Formula  Method  Remark  Result
Al0.5Ho0.5O0.91N0.39/GaN stack  r2SCAN with hybrid band edges  a learned potential made the glass; this method failed a lab check: barrier for electrons; 4f levels left out  conduction band offset (insulator relative to the semiconductor) 1.227 eV
YSi contact to Si(001), with interfacial Al  r2SCAN with HSE06 band edges  this method failed its lab check  Schottky barrier to the conduction band 0.39 eV; Schottky barrier to the valence band 0.73 eV
fcc Th(111)/trigonal BaZnO2(0001)  r2SCAN+rVV10 with HSE06 band edges  this method failed a lab check: a barrier's change between two metals on one substrate  Schottky barrier to the conduction band 0.39 eV; Schottky barrier to the valence band 3.59 eV
Pm-3m NbO(100) on P63/mmc BN(0001)  r2SCAN+rVV10 with HSE06 band edges  this method failed a lab check: a barrier's change between two metals on one substrate  Schottky barrier to the conduction band 2.10 eV; Schottky barrier to the valence band 3.41 eV